{"formula": "a Si dangling bond (backed by three Si) near the interface of HfO2 on Si(001)", "case": "0.6 Å into the Si from interface 1, the upper (001) face of Si against HfO2, total charge 0, reaction: Si-H + H′2 → Si-H′ + HH′", "xc": "r2SCAN", "remark": "one path at one site in one model; an end point may not be fully relaxed; the same calculation in HSE06 missed its lab check", "reactant-state energy measured from the neutral passivated site and a gas-phase H2 molecule at infinite separation [eV]": 0.30, "E_final − [E(isolated neutral passivated site) + E(H2, gas)] [eV]": 0.41}